## cubic Sb2Se3 in I-43d
DFT (r2SCAN) results
magnetization M: 0.00 μ_B/atom

## monoclinic CrAg2F6 in C2/m
r2SCAN+U results
relative volume change on filling with lithium: 1.9 %
average Li intercalation voltage: 4.72 V
mean binding energy of lithium atoms occupying interstitial voids: 4.72 eV per atom
moles of Li atoms taken up per mole of host formula units: 1
energy of the Li-filled structure relative to competing phases: 48 meV/atom

## tetragonal Bi2Ba2KO7 in I4mm
DFT (r2SCAN) results
shear modulus: 50 GPa
Young's modulus: 127 GPa

## trigonal MoVLiCl6 in P312
r2SCAN+U results
magnetization M: 0.00 μ_B/atom

## Ba2SiTe4 in P21/m
r2SCAN+rVV10 results
E_f: -1.28 eV per atom

## orthorhombic (Cl2)2·H2O in Fdd2
r2SCAN+D4 results
calculated minimum direct band gap: 2.74 eV

## CsTl4AlS4 in I-4
an optimally tuned hybrid (PBE-based) results
tuned short-range exact-exchange mixing parameter: 25.1 %
position variance ⟨r²⟩ − ⟨r⟩² of the tuning Wannier function: 2.95 Å²

## orthorhombic Bi2Sn2PdLi in F222
DFT-PBE results
V/N: 23.7 Å³ per atom